Calculated properties

We ran HSE06 (partly with r²SCAN force constants) + T-matrix and Boltzmann transport on the Ir_Al defect in AlN (direction-averaged, q = +2, n_def = 1e20 cm⁻³, carrier-phonon scattering not included) (remark: the same calculation in r2SCAN missed its lab check on dopants that give free carriers; the defect's scattering is probably a little low; from a small supercell, whose images affect the defect strongly) and found that its κL (300 K, defect IFC perturbation only) is 195 W m⁻¹ K⁻¹.

We ran r²SCAN + T-matrix and Boltzmann transport on P on O's site in bixbyite In2O3 (Ia-3) (charge +1, P relaxed off the site, no free-carrier scattering, 1e20 defects/cm³) (remark: this method missed its lab check on dopants that give free carriers; the defect's scattering is probably a little low) and found that its κL (300 K, defect IFC perturbation only) is 10.3 W m⁻¹ K⁻¹.

We ran r²SCAN + T-matrix and Boltzmann transport on Ge on P's site in zinc-blende InP (F-43m) (charge -1, no free-carrier scattering, 1e20 defects/cm³) (remark: this method missed its lab check on dopants that give free carriers; the defect's scattering is probably a little low) and found that its phonon thermal conductivity kph at 300 K for a Casimir length of 20 nm is 4.25 W m⁻¹ K⁻¹, its phonon thermal conductivity kph at 300 K for a Casimir length of 100 nm is 10.3 W m⁻¹ K⁻¹ and its phonon thermal conductivity kph at 300 K for a Casimir length of 1000 nm is 22.5 W m⁻¹ K⁻¹.

When the Zn_Si defect in zinc blende SiC (defect charge -2, carrier-phonon scattering not included) is calculated with HSE06 (partly with r²SCAN force constants) + T-matrix and Boltzmann transport (remark: the same calculation in r2SCAN missed its lab check on dopants that give free carriers; the defect's scattering is probably a little low; may not be converged in the phonon mesh), the lattice heat conductivity for 1 × 10¹⁷ defects per cubic centimetre at 300 K is 538 W m⁻¹ K⁻¹, the phononic thermal conductivity at 300 K with 1 × 10¹⁸ defects per cubic centimeter is 517 W m⁻¹ K⁻¹, the lattice heat conductivity for 1 × 10¹⁹ defects per cubic centimeter at 300 K is 426 W m⁻¹ K⁻¹, the lattice thermal conductivity (LTC) with 1 × 10^20 defects/cm^3 at T = 300 K is 250 W m⁻¹ K⁻¹ and the phononic thermal conductivity at 300 K with 1 × 10²¹ defects per cubic centimetre is 111 W m⁻¹ K⁻¹.